First-principles data

SrZn15S16 [P21] | r2SCANh | volume 20.4 Å³ per atom
BaAg2SiS4 [I-42m] | HSE06 | volume 23.3 Å³ per atom
ZrTi3C2 [P-3m1] | r2SCAN | volume 14.4 Å³ per atom
lead titanium oxide PbTi2O6 [C2/m] | HSE06 | volume 11.9 Å³ per atom
Mg4Ag11Be [P4mm] | r2SCAN | volume 16.9 Å³ per atom
lithium bismuth sulfide Li7BiS2 [I4_1/amd] | r2SCAN+rVV10 | volume 17.9 Å³ per atom
ThSnO2F2 [P4mm] | optB86b-vdW | volume 16.8 Å³ per atom
lead zirconium titanium oxide Pb3Zr2TiO9 [P3m1] | r2SCAN+rVV10 | volume 13.8 Å³ per atom
actinium osmium germanide AcOsGe3 [Pm-3n] | r2SCAN | volume 20.4 Å³ per atom
CaScGaO4 [Pnma] | r2SCAN | volume 11.0 Å³ per atom
calcium silver tin oxide CaAg2SnO4 [C2/c] | r2SCAN+rVV10 | volume 14.9 Å³ per atom
Ba3MoO6 [P21/c] | r2SCANh | volume 16.8 Å³ per atom
titanium vanadium molybdenum oxide TiV4MoO9 [P-3] | HSE06 | volume 10.3 Å³ per atom
Nb4Co3NiSn4 intermetallic [P-43m] | r2SCAN | volume 17.5 Å³ per atom
La2Lu3YMoSb2 [Pmm2] | r2SCAN | volume 29.6 Å³ per atom
LiNd3CuSn(SO4)4(TeO3)4 [P1] | r2SCAN+U | volume 13.8 Å³ per atom
Sr3NiNb2O9 [P-3c1] | r2SCAN+U | volume 12.7 Å³ per atom
TiMo intermetallic [Pm-3m] | r2SCAN | volume 15.7 Å³ per atom
ZrSn2 [Cmcm] | r2SCAN | volume 23.2 Å³ per atom
Sn3Sb2SeI4 [R3m] | r2SCAN+rVV10 | volume 36.3 Å³ per atom
NaSrMoReO8 [I-4] | HSE06 | volume 14.6 Å³ per atom
Zn4GeTe5 [P3m1] | r2SCAN+rVV10 | volume 28.0 Å³ per atom
yttrium tungsten nitride YWN3 [R3c] | r2SCAN | volume 12.2 Å³ per atom
Sr3Ru5O15(O2) [P-1] | r2SCAN | volume 14.0 Å³ per atom